Calculated properties

Q: What does DFT-LDA give for ZnGePAs [R3m] (remark: doubtful: it includes the strain energy of another functional's geometry)?
A: The formation energy is -0.13 eV/atom.

Task: estimate the r²SCAN+rVV10 result for diiron carbide [I4/mcm].
Answer: formation energy 0.41 eV/atom
Measurements on Fe2C (phase not stated) find a formation enthalpy of 4.93 kcal/mol (298 K).

Task: estimate the vdW-DF-cx result for YAgS2 [C2].
Answer: formation energy -1.57 eV/atom

Q: What does PET-OMat-S+D3(BJ) (machine-learned potential) give for GaIBr [C2/m]?
A: The formation energy is -0.85 eV/atom.